baddeleyite-type HfO2, O vacancy paired with a Ca-for-Hf substitution, charge -1, spin 1/2, on the O site with 3 Hf at a mean 2.08 Å, about C1 symmetry, nucleus: Hf with 7 O at 2.04 to 2.25 Å, 3.38 Å from the atom with the most spin / PBEsol on HSE06 geometries (remark: hardly checked against measurements for such a metal; the orbital term is left out, and may be large; the isotropic part lacks core polarization) / isotropic ¹⁷⁷Hf hyperfine coupling a: 19.1 MHz / axial ¹⁷⁷Hf hyperfine coupling b (A∥ = a + 2b): 0.46 MHz
ordered Hf0.5Zr0.5O2 [Pc, no. 7], O vacancy paired with an Y-for-Zr substitution, polar orthorhombic phase, Hf and Zr in alternate (001) planes, charge +2, spin 1/2, on the O site with 1 Hf and 2 Zr at a mean 2.11 Å, about C1 symmetry, nucleus: Hf with 7 O at 2.05 to 2.22 Å, 2.14 Å from the atom with the most spin / DD-PBE0 on HSE06 geometries (remark: the isotropic part lacks core polarization) / isotropic ¹⁷⁷Hf hyperfine coupling a: -21.7 MHz / axial ¹⁷⁷Hf hyperfine coupling b (A∥ = a + 2b): 0.67 MHz